{"formula": "Ca2 Ga1 Mg1 N1", "sg": "No. 123", "xc": "DFT (r2SCAN)", "Re εr at 633 nm wavelength": 2.2, "imaginary part of the dielectric function at 633 nm": 3.5}
{"formula": "Al4 Fe1 Ni5", "sg": "No. 123", "xc": "DFT (r2SCAN)", "⟨q_Bader⟩(Fe) [e]": 0.43, "⟨q_Bader⟩(Ni) [e]": -1.57, "⟨q_Bader⟩(Al) [e]": 1.86}
{"formula": "Li4 Si4 Th3", "sg": "No. 71", "xc": "DFT (r2SCAN)", "ΔEf [eV per atom]": -0.6}
{"formula": "Au2 Ca1 S2", "sg": "No. 141", "xc": "r2SCAN + spin-orbit coupling", "VB spin splitting [meV]": 0.00, "valence-band spin-splitting coefficient α [eV Å]": 0.00, "conduction-electron spin splitting [meV]": 0.00, "linear spin-splitting coefficient of the conduction band [eV Å]": 0.00}